{"formula": "FeMn₂Ni", "sg": "Pmm2, #25", "case": "at a pressure of 2 GPa", "xc": "HSE06", "density of electronic states g(E) within roughly 0.2 eV on either side of the Fermi level [states/eV per atom]": 0.529, "average band velocity magnitude at E_F [10⁵ m/s]": 4.039}
{"formula": "Ba₄InZn", "sg": "P4/mmm, #123", "xc": "optB88-vdW", "remark": "doubtful", "density of electronic states g(E) within roughly 0.2 eV on either side of the Fermi level [states/eV per atom]": 0.794}
{"formula": "AgPdTi₂", "sg": "Fm-3m, #225", "case": "at the lattice parameters of Sc₂PdAg", "xc": "BEEF-vdW", "density of electronic states g(E) within roughly 0.2 eV on either side of the Fermi level [states/eV per atom]": 1.304, "average band velocity magnitude at E_F [10⁵ m/s]": 2.449, "spin polarization around the Fermi energy [%]": 33.91, "maximum site-projected spin moment [μ_B]": 0.935}
{"formula": "IrV₈", "sg": "I4/mmm, #139", "xc": "AM05", "density of electronic states g(E) within roughly 0.2 eV on either side of the Fermi level [states/eV per atom]": 1.113}
{"formula": "TaW2Mo5", "sg": "I4/mmm", "xc": "LDA", "density of electronic states g(E) within roughly 0.2 eV on either side of the Fermi level [states/eV per atom]": 0.534}
{"formula": "AlInNi₂Pd₂Ti₂", "sg": "P-4m2, #115", "case": "at the lattice parameters of Ti₂Pd₂Au₂InAl", "xc": "BEEF-vdW", "density of electronic states g(E) within roughly 0.2 eV on either side of the Fermi level [states/eV per atom]": 0.953}
{"formula": "AlCuIr₂", "sg": "P4mm, #99", "case": "at the lattice parameters of Ag₂CuAl", "xc": "LDA", "density of electronic states g(E) within roughly 0.2 eV on either side of the Fermi level [states/eV per atom]": 0.930, "average band velocity magnitude at E_F [10⁵ m/s]": 3.028}
{"formula": "InRu₂Ta", "sg": "Fm-3m, #225", "case": "at the lattice parameters of TaRu₂Al", "xc": "SOGGA11", "density of electronic states g(E) within roughly 0.2 eV on either side of the Fermi level [states/eV per atom]": 0.134}
{"formula": "CdCu₂Mg₃", "sg": "P4/mmm, #123", "xc": "PBEsol", "density of electronic states g(E) within roughly 0.2 eV on either side of the Fermi level [states/eV per atom]": 0.286, "Hill shear modulus [GPa]": 28.97, "VRH-averaged elastic modulus E [GPa]": 75.69, "elastic stiffness constant C11 [GPa]": 80.27, "elastic stiffness constant C12 [GPa]": 59.63, "elastic stiffness constant C13 [GPa]": 58.70}
{"formula": "epsilon-Au₃In", "case": "at a pressure of 6 GPa", "xc": "PBEsol", "density of electronic states g(E) within roughly 0.2 eV on either side of the Fermi level [states/eV per atom]": 0.293}
{"formula": "AgAl₄", "sg": "R-3m, #166", "xc": "r2SCAN", "density of electronic states g(E) within roughly 0.2 eV on either side of the Fermi level [states/eV per atom]": 0.291}
{"formula": "TaNb3AsBi3", "sg": "Pmm2", "case": "+2.4% uniaxial strain along [010]", "xc": "r2SCAN", "density of electronic states g(E) within roughly 0.2 eV on either side of the Fermi level [states/eV per atom]": 0.278, "E_strained − E_unstrained [meV/atom]": 3.992, "applied uniaxial stress (σ > 0 for tension) [GPa]": 2.347}